cubic BaO3Ti, ε_biax = +1.5% in the (110) plane by GW (G0W0 from LDA) -> calculated direct band gap 3.092 eV [experiment: unstrained BaO3Ti (Pm-3m): band gap = 3.41 eV (thermal gap from high-temperature equilibrium conductivity (above 600 C), conductivity minimum vs PO2)]
tetragonal O4SiZr [P-4m2], pressurized to 3 GPa by WC -> calculated direct band gap 1.999 eV
tetragonal O3PbTi [P4mm] by WC -> calculated direct band gap 2.558 eV
InAlP2 [P-4m2] by PBEsol -> calculated direct band gap 1.656 eV [experiment: Al0.5In0.5P (alloy, F-43m): smallest direct gap = 2.61 eV (film, 6e+17 carriers per cm³, p-type cladding layer in laser structure, photoreflectance)]